r2SCAN predicts that Th3PaO8 (R-3m) has a volumetric mass density of 10.10 g/cm^3, an energy relative to competing phases of 9 meV atom⁻¹ and an E_coh of 8.00 eV/atom.
r2SCAN gives NaHF(BF4) (Cc) a volumetric mass density of 2.30 g/cm^3, an energy relative to competing phases of 30 meV atom⁻¹ and an E_coh of 4.52 eV/atom.
r2SCAN predicts that BaCdH4 (Cmc21) has a volumetric mass density of 4.75 g/cm^3 and an E_coh of 2.37 eV/atom.
r2SCAN predicts that Tl2O3 (Pnma) has a volumetric mass density of 9.96 g/cm^3, an energy relative to competing phases of 77 meV atom⁻¹ and an E_coh of 3.24 eV/atom. When Tl2O3 (Ia-3) is measured, the density is 10.19 g/cm³ (black oxide) and the cohesive energy is 3.12 eV per atom (heats of formation).
r2SCAN+D4 gives As2TeSe2 (Cm) a volumetric mass density of 4.49 g/cm^3.
r2SCAN gives CaZn2Sb2 (P-3m1) a volumetric mass density of 5.40 g/cm^3, an energy relative to competing phases of -51 meV atom⁻¹ and an E_coh of 2.59 eV/atom.
r2SCAN predicts that FeNiSi2 (Fm-3m) (without spin polarization) has a volumetric mass density of 6.70 g/cm^3, an E_coh of 4.79 eV/atom and a D(E_F) of 1.00 per eV per atom.
r2SCAN+rVV10 gives CsPbCl3 (P4/mbm) a volumetric mass density of 4.28 g/cm^3, an energy relative to competing phases of 13 meV atom⁻¹ and an E_coh of 3.39 eV/atom. In the lab, CsPbCl3 (cubic perovskite, Pm-3m) shows a density of 4.168 g/cm³ (323 K, X-ray).
r2SCAN+rVV10 predicts that Gd4SbSe3 (I4/mmm) has a volumetric mass density of 7.91 g/cm^3, an energy relative to competing phases of 15 meV atom⁻¹, an E_coh of 5.39 eV/atom and a D(E_F) of 0.52 per eV per atom.
r2SCAN+rVV10 gives Ba3BN3 (P4/mmm) a volumetric mass density of 5.31 g/cm^3, an energy relative to competing phases of -11 meV atom⁻¹ and an E_coh of 4.97 eV/atom.
r2SCAN+rVV10 gives TiO(IO3)2 (Cmc21) a volumetric mass density of 4.66 g/cm^3 and an E_coh of 3.99 eV/atom.
PBE predicts that CsCl-type ScPt has a volumetric mass density of 11.06 g/cm^3, an E_coh of 6.05 eV/atom and a D(E_F) of 0.63 per eV per atom.
r2SCAN gives KB2PO6 (P21) a volumetric mass density of 2.91 g/cm^3 and an E_coh of 5.83 eV/atom.
r2SCAN predicts that Y2Sc3Cu5Ge5 (R3m) (without spin polarization) has a volumetric mass density of 6.29 g/cm^3, an E_coh of 4.64 eV/atom and a D(E_F) of 0.125 per eV per atom.
PBE gives rock-salt CsI a volumetric mass density of 3.56 g/cm^3, an energy relative to competing phases of -817 meV atom⁻¹ and an E_coh of 2.59 eV/atom. When CsI (Pm-3m) is measured, the density is 4.51 g/cm³ (298 K, unactivated) and the cohesive energy is 124.7 kcal/mol, or 2.704 eV per atom.
r2SCAN gives (H3O)Cs2(HSO4)(SO4)·H2O (P1) a volumetric mass density of 2.36 g/cm^3, an energy relative to competing phases of 19 meV atom⁻¹ and an E_coh of 3.95 eV/atom.
r2SCAN gives LiNd (Pm-3m) a volumetric mass density of 4.42 g/cm^3 and a D(E_F) of 1.075 per eV per atom.
r2SCAN+U predicts that Li3MnCrO5 (C2/m) has a volumetric mass density of 4.08 g/cm^3 and an energy relative to competing phases of 14 meV atom⁻¹.
r2SCAN predicts that UNpAlB6 (Pbam) has a volumetric mass density of 9.73 g/cm^3, an E_coh of 6.11 eV/atom and a D(E_F) of 0.341 per eV per atom.
r2SCAN predicts that Ti3Ru2PdSb3 (Imm2) has a volumetric mass density of 7.83 g/cm^3, an energy relative to competing phases of -22 meV atom⁻¹, an E_coh of 4.93 eV/atom and a D(E_F) of 0.94 per eV per atom.
r2SCAN+rVV10 predicts that RbBr3 (P4/mmm) has a volumetric mass density of 3.33 g/cm^3, an energy relative to competing phases of 77 meV atom⁻¹ and an E_coh of 2.30 eV/atom.
PBE predicts that Pb3(PO4)2 (C2/m) has a volumetric mass density of 6.76 g/cm^3, an energy relative to competing phases of 28 meV atom⁻¹ and an E_coh of 5.00 eV/atom. In experiments on Pb3(PO4)2 (low-temperature monoclinic, C2/c), the density is 7.38 g/cm³ (single crystal, directly measured density).
r2SCAN predicts that K2CoFeO4 (I-4) has a volumetric mass density of 3.55 g/cm^3, an energy relative to competing phases of 8 meV atom⁻¹ and an E_coh of 4.44 eV/atom.
PBE predicts that TmPtSi (Pnma) has a volumetric mass density of 11.89 g/cm^3, an energy relative to competing phases of -119 meV atom⁻¹ and a D(E_F) of 0.42 per eV per atom.